Calculated properties

hexagonal Li2RuSi3 (#194) by PBEsol with the coupling to phonons → Sommerfeld coefficient 17.88 mJ/(mol K²)
trigonal MgAl4Ti5N10 (#156) by PBEsol with the coupling to phonons → Sommerfeld coefficient 22.28 mJ/(mol K²)